At the DFT (PBEsol) level, the band of the Si-O stretch of OH bonded to Ga and Si (mixed with the Si-O stretch of OH bonded to Hf and Si; one mode per cell) at the reacting site after the step Ga-O-H* + HfCl4 → Ga-O-HfCl3* + HCl (earlier: GaMe3 binds at O-H and loses Me as CH4, then H2O replaces the grafted group's Me with OH, releasing CH4 (twice)) on hydroxylated α-cristobalite SiO₂(101) (single silanols, 4.9 OH/nm²) (cell covering 1.6 square nanometres) (remark: not checked against measurements; another conformer than in r2SCAN+rVV10; the product may have lower forms) shows an infrared intensity I⊥ (per cell, field perpendicular to the surface plane) of 12 km/mol.